DFT results

Task: estimate the LDA result for triclinic C26H26Br2N2Se3 (P-1) (remark: doubtful: it includes the strain energy of another functional's geometry).
Answer: formation energy from the elements 0.0 eV/atom

Task: estimate the optB88-vdW result for orthorhombic Cd2Mg3S3Se2 (Imm2) ((010)-plane biaxial strain: -1.6%).
Answer: computed Eg^dir 1.889 eV

In experiments on unstrained AgInSe2 (chalcopyrite, I-42d), the band gap is 1.25 eV.
Q: What does HSE give for tetragonal AgInSe2 (P4_2/m) (uniaxial [100] strain of -0.5%)?
A: The computed Eg^dir is 3.549 eV, the hole effective mass mh* harmonically averaged over directions is 1.063 m₀, the energy relative to the unstrained structure is 0.051 meV per atom and the uniaxial tensile stress (negative in compression) is -0.036 GPa.

Q: What does HSE give for monoclinic Ca2Ti2SnO8 (C2/m) (uniaxial [001] strain of +3%)?
A: The mean atomic volume is 13 Å³ per atom.